- 6H-SiC [P6_3mc, hexagonal], input structure: variant 2 in space group P63mc: TPSS (remark: doubtful: it includes the strain energy of another functional's geometry) ΔE relative to P3m1 -588.9 meV per atom